Computed values

HfCp(NMe2)3 adsorbed on bare Rh(111), coverage 1.01 per nm², intact | r2SCAN+rVV10 | energy cost of deforming the surface to its adsorbed geometry 0.77 eV | ΔE_def of the adsorbate 1.84 eV | interaction energy (E_int) of the distorted fragments, adsorbate and surface -6.07 eV | nonlocal vdW term of the adsorption energy -1.56 eV
acac adsorbed on Ir(111), acac: acetylacetonate | rev-vdW-DF2 | nearest surface Ir distance from adsorbate O 2.02 Å | nearest surface Ir distance from adsorbate C 2.13 Å | d_max(C-C) within the adsorbate 1.56 Å | length of the longest C-O bond within the adsorbed species 1.38 Å
bare W(110) slab, reaction [C2H3O2]* + Mo(MeCp)(CO)2(NO) → [C2H3O2]Mo(MeCp)(CO)(NO)* + CO (Mo(MeCp)(CO)2(NO) = dicarbonyl(methylcyclopentadienyl)(nitrosyl)molybdenum) at a full inhibitor layer of acetic acid (bound by AcOH → C2H3O2* + ½ H2; 7.4 per nm²), less one molecule per cell,, 1.48 nm² cell | optB88-vdW//r2SCAN+rVV10 (remark: not checked against measurements; an unconfirmed saddle) | transition-state energy relative to the separated reactants 1.60 eV | surface reaction barrier starting from the adsorbed state 2.22 eV
α-quartz SiO2, Fe_Si defect | r2SCAN with HSE06 band edges (remark: less sure for a partly filled d or f shell; an unsure finite-size correction; the host's gap may be too narrow; this method missed its lab check) | charge-state transition level (−/2−) referenced to the VBM 7.34 eV | charge-state transition level (−/2−) under the CBM 0.46 eV
hydroxylated α-Al2O3(0001) slab with 15.3 bridging OH per nm² of surface, ordered monolayer of the aminosilane C15H35NSi (O-H* + R-SiMe2(NMe2) → O-SiMe2R* + HNMe2, R = undecyl) | r2SCAN+rVV10 on rev-vdW-DF2 geometries (remark: not checked against measurements; a small difference, which magnifies errors) | reaction energy ΔE_r per molecule inserted into the monolayer (from 2.04 to 2.56 molecules/nm², negative if downhill) -1.3 eV | reaction energy ΔE_r per molecule inserted into the monolayer (from 2.56 to 3.41 molecules/nm², negative if downhill) 2.1 eV
gaseous SiCpMe3, name: (cyclopentadienyl)trimethylsilane | binary-encounter-Bethe (BEB) theory on Hartree-Fock orbitals with an ωB97M-V threshold (remark: not checked against measurements) | electron-impact TICS at 70 eV 22.8 Å² | electron-impact TICS at 100 eV 22.0 Å² | electron-impact TICS at 200 eV 17.2 Å² | electron-impact TICS at 500 eV 9.99 Å² | electron-impact TICS at 1000 eV 6.02 Å²
gas-phase IrF3(NH2) fragmenting into IrF2(NH2) and atomic fluorine | PBE0-D3(BJ)//ωB97X-D3(BJ) (remark: not checked against measurements) | 0 K bond dissociation energy 3.63 eV
TiO2 (rutile phase, 8-f.u. supercell, 1 Ti replaced with Ge), (001) film at 0% biaxial strain, space group C2/m, the ideal rutile cell's axes a ≤ b | DFT-LDA (remark: the same calculation in PBEsol on the r2SCAN+rVV10 structure missed its lab check) | a-axis high-frequency permittivity ε_∞ 6.93 | clamped-ion permittivity along the b axis 6.93 | high-frequency dielectric constant along c 8.23